Calculated properties

| compound | case | functional | remark | ionisation energy on the higher-vacuum-level side [eV] | ionisation energy on the lower-vacuum-level side [eV] | electron affinity referenced to the higher of the slab's two vacuum levels [eV] | electron affinity (EA) on the lower-vacuum-level side [eV] | theoretical E_g (counting any surface states) [eV] |
|---|---|---|---|---|---|---|---|---|
| a free-standing (111) film of 5 cation layers cut from non-polar orthorhombic (Pbcn) Hf0.5Zr0.5O2 | indexed on a 4.9 × 5.7 × 5.2 Å cell, Hf and Zr in alternate planes, with 2 × (O replaced by 2 F) on each face per 48 Å² cell | r²SCAN+rVV10 | not checked against measurements; the k-mesh can miss a band edge | 9.02 | 8.96 | 3.96 | 3.90 | 5.06 |